With r2SCAN, we obtain for an O atom (neighbours Ga at 1.78 Å (which has 3 O), Ga at 1.88 Å (5 O), Zn at 1.93 Å (5 O); 2.77 Å from the defect) at an O vacancy holding one H (charge -1; as H on metal; the missing O was bonded to 3 Ga; nearest metals Ga at 1.6 Å, Ga at 1.7 Å, Ga at 2.1 Å, Ga at 3.4 Å and Ga at 3.5 Å) in amorphous In-Ga-Zn oxide (In:Ga:Zn = 1:4:1) (remark: such values missed their lab check; a learned potential made the glass; metals trap two of the electrons, and in HSE06 such forms are almost never as stable as charge +1) an oxygen-17 quadrupolar coupling C_Q of 4.79 MHz and an asymmetry parameter η of the electric field gradient tensor of 0.69.
Calculations on an O atom (bonded to 1 Ga and 2 Zn; 2.69 Å from the defect) at an O vacancy (charge +2; the missing O was bonded to 2 Ga and 1 Zn; nearest metals Ga at 1.6 Å, Ga at 2.0 Å, Zn at 2.0 Å, Zn at 3.0 Å and Zn at 3.4 Å) in amorphous oxide of Ga and Zn in the atomic ratio 1:1 with LAK on r2SCAN geometries (remark: such values missed their lab check; a learned potential made the glass; includes a lasting rearrangement of the glass) yield an oxygen-17 quadrupolar coupling C_Q of 4.70 MHz.